DFT results

PET-OMat-S (machine-learned potential) gives Sc3YGaN5 (space group Cm) a bulk modulus of 167 GPa.
optB88-vdW predicts that InGaNSb (space group R3m) has a bulk modulus of 61 GPa.
PET-OMat-S (machine-learned potential) predicts that WNb3 (space group P4/mmm) (+1.6% biaxial strain in (100), no Poisson relaxation) has a lowest q = 0 optical phonon frequency ν_opt (minus sign if imaginary) of 124.0 1/cm.
DFT-PBEsol predicts that AgCu3In2 (space group Amm2) (+1.2% biaxial strain in the (001) plane) has a volume of 15.8 Å³ per atom.
PBEsol+U gives Cu3In2GaO6 (space group P-3m1) a mh* (harmonic average over directions) of 2.563 m₀, a modulus of rigidity (Hill average) of 34.31 GPa, a Young's modulus E in the Hill approximation of 94.84 GPa, a C11 of 174.1 GPa and a C12 of 80.89 GPa.
DFT-PBE predicts that TaNb3Co8 (space group R3m) (under biaxial strain of -2% in the (0001) plane) has a theoretical band gap of 0.00 eV.
GFN1-xTB (tight binding) gives CuPt-ordered In2PAs (under biaxial strain of -2% in the (0001) plane) (remark: without LO-TO splitting) a highest Γ-point phonon frequency of 342 1/cm.
rev-vdW-DF2 predicts that Pt3Se4S2 (space group R3) (-2% biaxial strain in the (0001) plane) (remark: doubtful) has a density of states N(E) averaged over approximately EF ± 0.2 eV of 0.140 states/eV per atom.